First-principles data

According to r2SCAN molecular dynamics, a recoiling Ga atom in GaSb [F-43m] (bonded to 4 Sb, 144-atom cell at 0 K, kicked about 3° off [111], 3° from pointing at a bonded neighbour, on a line that passes 0.1 Å from the Sb atom 2.6 Å ahead) (remark: not checked against measurements; the pseudopotentials are a few % off in the closest collision) has a displacement threshold energy Ed for creating a stable defect of any kind of 13.7 eV and a displacement threshold Td for generating any Frenkel pair of 13.7 eV.
According to r2SCAN molecular dynamics, a recoiling S atom in WS2 (2H polytype, bonded to 3 W, 150-atom cell at 0 K, at r2SCAN+rVV10's lattice, kicked along [-0.18 -0.82 1 0.12], 50° from pointing at a bonded neighbour, on a line that passes 0.8 Å from the W atom 3.9 Å ahead) (remark: not checked against measurements; an atom ends near the limit at which its site counts as vacant) has a displacement threshold Td for generating any Frenkel pair of 11.4 eV.